Sc2Se (Pnma, orthorhombic), (100) face, t_film = 14.4 Å
functional: DFT-r2SCAN
mean nearest-neighbour distance: 2.727 Å
slab thickness between the outermost nuclei: 13.53 Å
shortest interatomic contact: 2.671 Å